With r2SCAN+rVV10, we obtain for the reaction O-H* + HfCl4 → O-HfCl3* + HCl at a full inhibitor layer of butanethiol (bound by BuSH + OH* → C4H9S* + H2O; 3.8 per nm²), less one molecule per cell, on OH-terminated disordered RuO$_2$ layer on Ru(0001) at 3.8 OH/nm², modelling native ruthenium oxide (1.57 nm² cell) (remark: not checked against measurements; its electronic state is in doubt; one patch of a glass that a learned potential made; the reference layer relaxed to a lower form) a ΔE$_{TS}$ (vs. separated reactants) of -0.68 eV, an energy barrier with respect to the adsorbed state of 1.07 eV, a ΔE‡ shift of the TS level by the inhibitor (inhibited − uninhibited, best site on each) of 0.67 eV, an E(adsorbed products) − E(separated reactants) of -0.91 eV and an energy of the separated products relative to the separated reactants of -0.58 eV.
With optB88-vdW//r2SCAN+rVV10, we obtain for the reaction Mo(NMe2)4 → C8H23MoN4* + H* (by C-H scission; Mo(NMe2)4 = tetrakis(dimethylamido)molybdenum) at a full inhibitor layer of butanethiol (bound by BuSH → C4H9S* + ½ H2; 6.1 per nm²), less one molecule per cell, on bare W(110) surface (1.48 nm² cell) (remark: not checked against measurements; from a constrained structure, not a true saddle; the reference layer relaxed to a lower form) a ΔE$_{TS}$ (vs. separated reactants) of 3.66 eV, an energy barrier with respect to the adsorbed state of 4.45 eV and a ΔE‡ shift of the TS level by the inhibitor (inhibited − uninhibited, best site on each) of 7.30 eV.
Calculations on the reaction HfCl4 → HfCl3* + Cl* at a full inhibitor layer of (dimethylamino)trimethylsilane (bound by SiMe3(NMe2) → SiC5H14N* + H*; 2.7 per nm²), less one molecule per cell, on bare CoSi2(111), ending in a Si-Co-Si trilayer (1.10 nm² cell) with optB88-vdW//r2SCAN+rVV10 (remark: not checked against measurements; the top may be a constrained point on the way into the layer) yield a ΔE$_{TS}$ (vs. separated reactants) of -0.66 eV and a ΔE‡ shift of the TS level by the inhibitor (inhibited − uninhibited, best site on each) of 0.17 eV.
With rev-vdW-DF2//r2SCAN+rVV10, we obtain for the reaction [C4H9O3P]* + MoCl5 → Cl* + [C4H9O3P]MoCl4* at a full inhibitor layer of butylphosphonic acid (bound by BuPO3H2 → PC4H10O3* + H*; 2.8 per nm²), less one molecule per cell, on native cobalt oxide, modelled as wurtzite CoO(0001) with 5.7 bridging OH/nm² (1.40 nm² cell) (remark: not checked against measurements; a lower path may exist; from a constrained structure, not a true saddle; its electronic state is in doubt; the reference layer relaxed to a lower form; the top may be a constrained point on the way into the layer; this method nearly closes the oxide's gap) a ΔE$_{TS}$ (vs. separated reactants) of -0.52 eV.